Calculated properties

GaSb (F-43m), in biaxial tension in (110), equal strains in the plane, free along its normal | RPBE | mean in-plane true stress σ_∥ (biaxial ε = 12%) 6.33 GPa | mean in-plane true stress σ_∥ (biaxial ε = 14%) 6.62 GPa | mean in-plane true stress σ_∥ (biaxial ε = 16%) 6.69 GPa | mean in-plane true stress σ_∥ (biaxial ε = 17%) 6.66 GPa | mean in-plane true stress σ_∥ (biaxial ε = 18%) 6.42 GPa
ZnO (P63mc), wurtzite structure, in biaxial tension in (0001), equal strains in the plane, free along its normal | RPBE | mean in-plane true stress σ_∥ (biaxial ε = 8.2%) 10.9 GPa | mean in-plane true stress σ_∥ (biaxial ε = 8.5%) 4.60 GPa | mean in-plane true stress σ_∥ (biaxial ε = 9%) 4.94 GPa | mean in-plane true stress σ_∥ (biaxial ε = 10%) 5.60 GPa
NbAl3 (I4/mmm), D0_22 structure, biaxial tension in (001) with ε₁₁ = ε₂₂, σ₃₃ = 0 along the plane normal | r2SCAN meta-GGA | mean in-plane true stress σ_∥ (biaxial ε = 12%) 22.8 GPa | mean in-plane true stress σ_∥ (biaxial ε = 14%) 23.5 GPa | mean in-plane true stress σ_∥ (biaxial ε = 16%) 22.7 GPa